Calculated properties

Calculations on the surface reaction Ru(PF2)(PF3)_ads → Ru(PF3)_ads + PF2_ads over Ru(0001) with optB88-vdW//rev-vdW-DF2 (remark: this method puts whole depositions too far uphill; a bond is so stretched that an adsorbate may be little more than its pieces; a ligand is bound by another atom than usual) yield a surface reaction energy ΔE, each adsorbate in its own cell of -0.06 eV.

Calculations on the electron-impact cleavage of gaseous [NbF5]2 into the monomer cation NbF5⁺, a neutral NbF5 monomer and 2 outgoing electrons with r2SCAN-D4//ωB97X-D3(BJ) (remark: not checked against measurements) yield a reaction threshold energy from thermochemistry at 0 K of 14.14 eV.

Calculations on NiAl (space group Pm-3m) (in tension along [100], other stresses relaxed) with r2SCAN meta-GGA yield an elastic strain energy per atom under a tensile strain of 30% of 181.2 meV per atom, an elastic strain energy per atom under a tensile strain of 32.5% of 213.3 meV per atom, an elastic strain energy per atom under a tensile strain of 35% of 250.4 meV per atom and an elastic strain energy per atom under a tensile strain of 37.5% of 292.2 meV per atom.

Calculations on a vacancy–Ti defect pair (V(C)–Ti(Si)) in 4H-SiC (space group P63mc) (4H polytype, charge -1, spin 1/2, on the hexagonal site of C and the quasi-cubic site of Si, about Cs symmetry, nucleus: C with 4 Si at 1.86 to 1.89 Å, 3.61 Å from the atom with the most spin, mean of 2 alike) with DD-PBE0 on HSE06 geometries yield an A_iso(¹³C) of 5.85 MHz, a b(¹³C) (where A∥ = a + 2b) of 1.75 MHz and a N↑ − N↓ in the atom's Voronoi cell of 0.014 electrons.

With r2SCAN+rVV10, we obtain for single Mo atom on free-standing monolayer 1H-MoS2 with one S of the top layer substituted by O (at the global energy minimum) a Hirshfeld magnetic moment of Mo of 0.00 μB and a spin moment of the whole cell (N↑ − N↓) of 0 μB.

Calculations on the thermal ALD cycle MoO2Br2 → purge → SiH3Cl → purge for Mo3Si on the Si-terminated (110) surface of Mo3Si (doses: 10 Pa for 2 s then 100 Pa for 10 s, with 5 s purges) with a mean-field microkinetic model on r2SCAN+rVV10//rev-vdW-DF2 (worse than guessing on published processes) (remark: this model missed its lab check; some by-products' volatility is assumed; saturation is unsure, as dense layers rebuild the surface; no growth of Mo3Si, with solid SiO2 favoured; that may be false, as this functional puts deposition too far uphill) yield a net Mo growth per cycle at 100 °C of 0.00 atoms/nm², a net Si growth per cycle at 100 °C of 0.00 atoms/nm², a net Mo growth per cycle at 200 °C of 0.00 atoms/nm², a net Si growth per cycle at 200 °C of 0.00 atoms/nm², a net Mo growth per cycle at 300 °C of 0.00 atoms/nm² and a net Si growth per cycle at 300 °C of 0.00 atoms/nm².

With HSE06 on r2SCAN+rVV10 geometries, we obtain for the nonpolar orthorhombic Pbcn polymorph of HfO2 in which Al occupies 6.25% and Ti occupies 3.12% of the metal sites while vacancies on 1.56% of the O sites maintain electroneutrality (relaxed lattice parameters and positions (zero stress), one Hf29Al2TiO63 SQS, no configurational averaging) (remark: not checked against measurements) an offset of the highest occupied level from that of the polar Pca2_1 phase, aligned at the anions of -0.20 eV and a ΔE_CBM vs polar Pca21 phase (anion alignment) of -0.07 eV.

Calculations on the P vacancy at the (111) coherent twin boundary in indium phosphide (InP) (space group F-43m) (rotational twin, charge state +1) with HSE06 on r2SCAN geometries (VASP) (remark: not checked against measurements; uncertain by about 0.005 eV from the potential step across the fault) yield a dopant segregation energy at the site closest to the fault plane, taken from the side of the polar fault with the lower dopant energy, negative values meaning segregation is favored of -0.020 eV.

With ωB97M-V/SMD//B3LYP-D4, we obtain for the aqueous cleavage of the Si-O bond of Si(C3H7)(OH)2-OSiH3 (a cluster model of a low-k film or a silane's monolayer) by water (helped by H3PO4) (3 further explicit waters, etchant at 1 mol/L, associative path) (remark: this method missed its lab check) a gas-phase electronic term ΔE‡_gas of the Gibbs energy of activation at 25 °C of -3.3 kJ/mol, a solvation part of ΔG_act (continuum model, T = 25 °C) of 31.4 kJ/mol, a zero-point correction to the Gibbs free energy barrier at 25 °C of 4.7 kJ/mol, a thermal contribution to the activation enthalpy (excluding zero-point energy) at 25 °C of -2.3 kJ/mol and an entropic barrier −TΔS‡ at 25 °C of 62.0 kJ/mol.

Calculations on the reaction Ru(tmm)(CO)3 → Ru(tmm)(CO)2* + CO* (Ru(tmm)(CO)3 = tricarbonyl(trimethylenemethane)ruthenium) at a full inhibitor layer of ethanol (bound by EtOH → C2H5O* + ½ H2; 6.7 per nm²), less one molecule per cell, on bare TiN(100) (1.78 nm² cell) with rev-vdW-DF2//r2SCAN+rVV10 (remark: not checked against measurements) yield an apparent barrier (transition state vs. separated reactants) of 1.48 eV, an activation barrier from the adsorbed state of 1.97 eV, a transition-state energy difference between the inhibited and uninhibited surfaces (inhibited − uninhibited, each at its best site) of 1.77 eV and an E(adsorbed products) − E(separated reactants) of 1.30 eV.

With HSE06 on r2SCAN+rVV10 geometries, we obtain for antipolar orthorhombic (Pbca) Hf0.5Zr0.5O2 with Gd on 12.5% of the cation sites and Ta on 12.5% of the cation sites (stress-free, one quasi-random Hf12Zr12Gd4Ta4O64 cell) (remark: not checked against measurements) an energy relative to the polar o-phase (Pca2_1) of -5.9 meV per formula unit.

Calculations on an O atom (bonded to 1 Ga and 2 Zn; 2.89 Å from the defect) at an O vacancy (charge 0; the missing O was bonded to 2 In and 1 Ga; nearest metals Ga at 1.6 Å, In at 1.7 Å, In at 2.2 Å, Zn at 2.7 Å and Ga at 2.7 Å) in amorphous In-Ga-Zn-O (In:Ga:Zn = 1:3:2) with r2SCAN meta-GGA (remark: not checked against measurements; a learned potential made the glass; with the core hole its sign may differ) yield an initial-state oxygen 1s core-electron binding energy minus its mean value in the film without defects of -0.46 eV and an initial-state ΔBE(O 1s) vs. the same atom without the defect of -0.04 eV.